MgCrN2 (P63/mmc) (at 300 K) was studied in DFT-r2SCAN, where its phonon frequency below which 50% of the heat is carried for a grain size of 100 nm equals 229 1/cm and its phonon frequency below which 90% of the heat is carried for a grain size of 100 nm equals 393 1/cm.
Holes in orthorhombic BaO3Si was studied in HSE06 + spin-orbit coupling (remark: The holes are so heavy that they may hop rather than move in bands, which the calculation assumes), where its Seebeck coefficient (1e+18 cm⁻³ doping, 300 K) equals 754 μV/K, its Seebeck coefficient (1e+19 cm⁻³ doping, 300 K) equals 555 μV/K, its Seebeck coefficient (1e+20 cm⁻³ doping, 300 K) equals 358 μV/K and its Seebeck coefficient (1e+21 cm⁻³ doping, 300 K) equals 172 μV/K.